a-InGaZnO4 (cooling rate 3 K/ps), Zn atom (bonded to 5 O; 3.04 Å from the defect) at interstitial H (charge -1; as a hydroxyl; nearest metals Zn at 2.3 Å, Zn at 2.5 Å, In at 2.6 Å, In at 2.6 Å and Ga at 3.0 Å) by r²SCAN (remark: not checked against measurements; a learned potential made the glass; it may ionize in a larger cell; metals trap two of the electrons, and in HSE06 such forms are almost never as stable as charge +1; without the cell's charged background, about 0.2 eV higher per unit of positive charge; with the core hole its sign may differ) => initial-state Zn 1s binding energy relative to the average for zinc in the defect-free film -0.41 eV, initial-state Zn 1s core-level binding energy shift relative to the same atom in the defect-free structure -0.14 eV